DFT (r2SCAN) gives BaAg2HfTeS2Se (P1) (remark: doubtful: it includes the strain energy of another functional's geometry) a formation energy per atom of -1.15 eV atom⁻¹.
AM05 gives WPt2Ni2 (C2/m) (remark: doubtful: it includes the strain energy of another functional's geometry) a formation energy per atom of -0.24 eV atom⁻¹.
MACE-MPA-0 (machine-learned potential) predicts that HfZr2VN4 (C2) has a formation energy per atom of -1.56 eV atom⁻¹.
vdW-DF-cx predicts that Mn5In2Al (I4/mmm) (remark: doubtful: it includes the strain energy of another functional's geometry) has a formation energy per atom of 0.19 eV atom⁻¹.
SCAN gives MgCu5 (P-62m) (remark: doubtful: it includes the strain energy of another functional's geometry) a formation energy per atom of -0.04 eV atom⁻¹.
revTPSS gives NbAg2 (Immm) (remark: doubtful: it includes the strain energy of another functional's geometry) a formation energy per atom of 0.28 eV atom⁻¹.
DFT (r2SCAN) gives CsPo (P63/mmc) a formation energy per atom of -0.92 eV atom⁻¹.
hybrid DFT (HSE06) predicts that Y6Co4AgAu (I4/mmm) (remark: doubtful) has a formation energy per atom of -0.46 eV atom⁻¹.
r2SCAN+rVV10 predicts that SrPbCo4C4 (I422) has a formation energy per atom of 0.48 eV atom⁻¹.
DFT (PBEsol) gives Na3ClI2 (Imm2) a formation energy per atom of -1.48 eV atom⁻¹.
MS-PBEl predicts that AlB2N2P (Imm2) has a formation energy per atom of -0.52 eV atom⁻¹.
r2SCAN+rVV10 gives NbTiMoTe6 (P3m1) (remark: doubtful: it includes the strain energy of another functional's geometry) a formation energy per atom of -0.50 eV atom⁻¹.